DFT results

With PET-OMat-S (machine-learned potential), we obtain for Mg1 Te6 Zn5 [P3m1, No. 156] (-0.8% biaxial strain in the (10-10) plane) a volume of 30.1 Å³ per atom.

Calculations on Li1 Rh1 S2 [P-3m1, No. 164] with PET-OMat-S (machine-learned potential) yield a shear modulus (Hill average) of 40.21 GPa, a Young's modulus (Hill average) of 102.2 GPa, an elastic constant C11 of 163.2 GPa, an elastic constant C12 of 51.51 GPa, an elastic constant C13 of 41.33 GPa and an elastic constant C33 of 97.90 GPa.

With GGA-PBEsol, we obtain for CdZnSeTe [R3m] (remark: without LO-TO splitting) a highest zone-center phonon of 207 cm⁻¹.

With PET-OMat-S (machine-learned potential), we obtain for N1 Ti2 [P-3m1, No. 164] (remark: doubtful: the cell is unstable against strain in DFT) a bulk modulus of 162 GPa.